amorphous Si3N4 with 4.3 NH2 and 4.3 NH per nm², band of the Hf-N stretch of N bonded to two C and Hf (mixed with the torsion of CH3 bonded to N; one mode per cell) at the reacting site after the step N-H* + Hf(NMe2)4 → N-Hf(NMe2)3* + HNMe2, 1.2 nm² cell by PBEsol (remark: one small patch, and a learned potential made the glass; the product may have lower forms) => mean length of the stretching bonds 2.074 Å
hydroxylated anatase TiO2(001), with 4.7 terminal OH per nm², band of the Ti-O stretch of OH bonded to Ti (the lower in wavenumber of 2 such; 3 modes per cell), 1.3 nm² cell by r2SCAN+rVV10 (remark: the real surface's full reconstruction is left out) => mean length of the stretching bonds 1.843 Å, Cartesian force constant between the bond's two atoms (along the bond) 16.7 eV/Å², share of the named motion in the band 77 %
α-cristobalite SiO2(101) surface with 4.9 single silanol groups per nm², band of the antisymmetric C-H stretch of CH3 bonded to C (4 modes per cell) at the reacting site after the step O-SiMe3* + AlMe2(OiPr) → O-AlMe(OiPr)* + SiMe4 (earlier: SiMe3(NMe2) binds at O-H and loses NMe2 as HNMe2), supercell cross-section 1.6 nm² by PBEsol (remark: the product may have lower forms) => mean length of the stretching bonds 1.103 Å
amorphous InGaZnO4 surface with 6.9 OH groups per nm², band of the O-H stretch of OH bonded to Ga and In (one mode per cell) at the reacting site after the step O-H* + O-SiH2(NHtBu)* → (O)2SiH2* + tBuNH2 (earlier: SiH2(NHtBu)2 binds at O-H and loses NHtBu as tBuNH2), supercell cross-section 1.2 nm² by r2SCAN+rVV10 (remark: one small patch, and a learned potential made the glass; the product may have lower forms) => mean length of the stretching bonds 0.965 Å, Cartesian force constant between the bond's two atoms (along the bond) 48.8 eV/Å²
hydroxylated monoclinic HfO2(-111) with terminal and bridging OH densities of 2.3 and 2.3 nm⁻² respectively, band of the Hf-O stretch of O bonded to Hf and Si (mixed with the bend of SiH bonded to Hf and two O; the lower in wavenumber of 2 such; one mode per cell) at the reacting site after the step O-H* + SiH3(NSi2H6) → O-SiH3* + disilazane, supercell cross-section 1.3 nm² by rev-vdW-DF2 (remark: the product may have lower forms) => mean length of the stretching bonds 2.041 Å
bare (110)-oriented Mo, band of the C-O stretch of O bonded to C and two Mo (the higher in wavenumber of 2 such; one mode per cell) at the reacting site after the step W(CO)6 → W(CO)5* + CO*, supercell cross-section 1.1 nm² by PBEsol (remark: the product may have lower forms) => mean length of the stretching bonds 1.281 Å
bare Ru(0001), band of the W-F stretch of F bonded to Ru and W (mixed with the skeletal bend at W bonded to five F and three Ru; the lower in wavenumber of 2 such; one mode per cell) at the reacting site after the step WF6 → WF5* + F*, 1.0 nm² cell by PBEsol (remark: the product may have lower forms) => mean length of the stretching bonds 2.026 Å
2×1 reconstruction of clean Si0.75Ge0.25(001), band of the Si-P stretch of PH2 bonded to Si (mixed with the motion of the slab's own bonds; one mode per cell) at the reacting site after the step PH3(g) → PH2* + H* (at the two atoms of one dimer (bare Si and bare Si)), supercell cross-section 2.4 nm² by r2SCAN+rVV10 (remark: the product may have lower forms) => mean length of the stretching bonds 2.267 Å, Cartesian force constant between the bond's two atoms (along the bond) 9.4 eV/Å², share of the named motion in the band 79 %